Simulation summary

- C2H6* on Al/Ru-terminated RuAl(110): detailed balance with unit sticking on rev-vdW-DF2 (remark: this method missed its lab check on binding energies) desorption rate constant at 200 °C, log10(k/s⁻¹) 11.0, desorption rate constant at 300 °C, log10(k/s⁻¹) 11.6, desorption rate constant at 400 °C, log10(k/s⁻¹) 12.0
- CO adsorbed on Al-terminated Ni2Al3(10-11): detailed balance with unit sticking on rev-vdW-DF2 (remark: this method missed its lab check on binding energies) desorption rate constant at 200 °C, log10(k/s⁻¹) 2.3, desorption rate constant at 300 °C, log10(k/s⁻¹) 4.8, desorption rate constant at 400 °C, log10(k/s⁻¹) 6.6
- Ru(dmpd)2 adsorbed on Ru(10-11), dmpd: 2,4-dimethylpentadienyl: detailed balance with unit sticking on rev-vdW-DF2 (remark: this method missed its lab check on binding energies) desorption rate constant at 200 °C, log10(k/s⁻¹) -2.0, desorption rate constant at 300 °C, log10(k/s⁻¹) 1.4, desorption rate constant at 400 °C, log10(k/s⁻¹) 3.8
- MoO2I2 adsorbed on the (110) facet of tetragonal-phase MoSi2 terminated by molybdenum and silicon: detailed balance with unit sticking on RPBE//rev-vdW-DF2 (remark: the same calculation in rev-vdW-DF2 missed its lab check on binding energies) desorption rate constant at 200 °C, log10(k/s⁻¹) -7.5, desorption rate constant at 300 °C, log10(k/s⁻¹) -3.0, desorption rate constant at 400 °C, log10(k/s⁻¹) 0.0
- AlCl2F adsorbed on Al-terminated D023-ZrAl3(110): detailed balance with unit sticking on rev-vdW-DF2 (remark: this method missed its lab check on binding energies) desorption rate constant at 200 °C, log10(k/s⁻¹) -6.8, desorption rate constant at 300 °C, log10(k/s⁻¹) -2.7, desorption rate constant at 400 °C, log10(k/s⁻¹) 0.2
- HN(CH3)2 adsorbed on Sc/Si-terminated ScSi(010) (axes c < a < b): detailed balance with unit sticking on RPBE//rev-vdW-DF2 (remark: the same calculation in rev-vdW-DF2 missed its lab check on binding energies) desorption rate constant at 200 °C, log10(k/s⁻¹) 11.6, desorption rate constant at 300 °C, log10(k/s⁻¹) 12.4, desorption rate constant at 400 °C, log10(k/s⁻¹) 12.9
- adsorbed cyclo[CH(SiCl3)CHCHCHCH] on TiSi2(131) in the C54 structure with Si/Ti termination (lattice axes ordered a < b < c): detailed balance with unit sticking on r2SCAN+rVV10//rev-vdW-DF2 (remark: the same calculation in rev-vdW-DF2 missed its lab check on binding energies; some starts fell apart, so it may be short-lived) desorption rate constant at 200 °C, log10(k/s⁻¹) -1.2, desorption rate constant at 300 °C, log10(k/s⁻¹) 2.2, desorption rate constant at 400 °C, log10(k/s⁻¹) 4.6
- SiI3N(C(CH3)(NCH(CH3)2))(CH(CH3)2) adsorbed on Ni/Si-terminated NiSi(010) (axes b < a < c): detailed balance with unit sticking on r2SCAN+rVV10//rev-vdW-DF2 (remark: the same calculation in rev-vdW-DF2 missed its lab check on binding energies; the surface itself rearranges; a lower, chelated state may have been missed) desorption rate constant at 200 °C, log10(k/s⁻¹) 8.4, desorption rate constant at 300 °C, log10(k/s⁻¹) 10.1, desorption rate constant at 400 °C, log10(k/s⁻¹) 11.3
- C2H6 on the (101) face of Al/Cu-terminated θ-CuAl2: detailed balance with unit sticking on rev-vdW-DF2 (remark: this method missed its lab check on binding energies) desorption rate constant at 200 °C, log10(k/s⁻¹) 11.9, desorption rate constant at 300 °C, log10(k/s⁻¹) 12.1, desorption rate constant at 400 °C, log10(k/s⁻¹) 12.2
- CH3I_ads on platinum (111): detailed balance with unit sticking on r2SCAN+rVV10//rev-vdW-DF2 (remark: the same calculation in rev-vdW-DF2 missed its lab check on binding energies) desorption rate constant at 200 °C, log10(k/s⁻¹) 2.6, desorption rate constant at 300 °C, log10(k/s⁻¹) 4.7, desorption rate constant at 400 °C, log10(k/s⁻¹) 6.2
- SiCl3F adsorbed on Si-terminated HfSi(210) (axes b < c < a): detailed balance with unit sticking on optB88-vdW//rev-vdW-DF2 (remark: the same calculation in rev-vdW-DF2 missed its lab check on binding energies) desorption rate constant at 200 °C, log10(k/s⁻¹) 9.5, desorption rate constant at 300 °C, log10(k/s⁻¹) 10.6, desorption rate constant at 400 °C, log10(k/s⁻¹) 11.4
- Mo(CO)6(ads) on Mo5Si3(110) with Si termination: detailed balance with unit sticking on r2SCAN+rVV10//rev-vdW-DF2 (remark: the same calculation in rev-vdW-DF2 missed its lab check on binding energies) desorption rate constant at 200 °C, log10(k/s⁻¹) 12.4, desorption rate constant at 300 °C, log10(k/s⁻¹) 13.0, desorption rate constant at 400 °C, log10(k/s⁻¹) 13.4